Calculated properties

## Ca6S5 (C2/m), neutral S vacancy (site 3 of 3), 33-atom cell, S-rich
HSE06 results
remark: doubtful: it includes the strain energy of another functional's geometry
energy of formation: 4.89 eV

## CrIr5 (Amm2, no. 38), neutral Ir vacancy (site 2 of 5), Cr-rich case, periodic cell with 36 atoms
PET-OMat-S (machine-learned potential) results
energy of formation: 1.64 eV

## SrPdP (P-6m2, no. 187), neutral interstitial H atom, 24-atom host supercell, chemical potentials taken from the elemental phases
LDA results
remark: doubtful: it includes the strain energy of another functional's geometry
energy of formation: -0.11 eV

## W2Ir5Pt (Amm2, no. 38), neutral W vacancy (site 1 of 2), 32-atom host supercell, chemical potentials taken from the elemental phases
MACE-MPA-0 (machine-learned potential) results
energy of formation: 2.49 eV